DFT results

| Formula | Symmetry | System | Functional | Remark | Result |
|---|---|---|---|---|---|
| ZrCrAs | Pnma, no. 62 | - | DFT-PBEsol | - | vt (polycrystal) 3.371 km/s; Debye temperature (elastic) 444.8 K |
| CaMnO2 | P4/mmm, no. 123 | - | DFT-PBEsol | not the ground state | average volume per atom 11.6 Å³ per atom |
| CrPt6Ga | P4/mmm, no. 123 | - | MACE-MPA-0 (machine-learned potential) | without LO-TO splitting | highest Γ-point phonon frequency 217 1/cm |
| ScNi2InN | P4/mmm, no. 123 | - | BEEF-vdW | - | average volume per atom 14.1 Å³ per atom |
| Ca3Cu2Cd2P4 | P-3m1, no. 164 | on the lattice of Ca3Cu2Zn2P4 | DFT-PBEsol | - | avg. NN distance rNN 2.529 angstrom; average of the 4 shortest interatomic distances from the Cd site 2.569 angstrom |
| BaSrCuP2 | Cmc21, no. 36 | -1% biaxial strain in the (001) plane | DFT-PBEsol | - | average volume per atom 26.0 Å³ per atom |
| V3CoN2 | P63/mmc, no. 194 | on the lattice of V3ZnN2 | DFT-r2SCAN | doubtful | total magnetic moment per atom 0.36 μ_B/atom |
| TiSnPtS6 | P-31c, no. 163 | - | rev-vdW-DF2 | - | average volume per atom 20.9 Å³ per atom |